## Al2Sn2S5 (Pna21)
DFT-r2SCAN results
E_f: -0.93 eV per atom

## Sr2La2O5 (Cmce)
DFT-r2SCAN results
E_f: -3.31 eV per atom

## monoclinic Ta₂PdSe₂S₄ (C2/m, No. 12)
r²SCAN+rVV10 results
E_f: -0.93 eV per atom

## rhombohedral LiSr₃NbO₆ (R3̄c, No. 167)
DFT-r2SCAN results
E_f: -3.01 eV per atom

## ZnGa2SeS3 (P1)
DFT-r2SCAN results
E_f: -0.86 eV per atom

## monoclinic BaMgB₂O₅ (P2₁/c, No. 14)
DFT-r2SCAN results
E_f: -2.93 eV per atom

## monoclinic LiSmO₂ (P2₁/c, No. 14)
DFT-r2SCAN results
E_f: -3.08 eV per atom

## CaRh2O4 (Pnma)
DFT-r2SCAN results
E_f: -1.66 eV per atom

## rhombohedral CaBiO₃ (R3, No. 146)
DFT-r2SCAN results
E_f: -2.00 eV per atom

## triclinic Ag₂S₂O₇ (P1̄, No. 2)
DFT-r2SCAN results
E_f: -1.08 eV per atom

## UPSe (P4/nmm)
DFT-r2SCAN results
E_f: -1.31 eV per atom

## tetragonal AlCrSbO₆ (P4₂nm, No. 102)
r²SCAN+U results
E_f: -2.28 eV per atom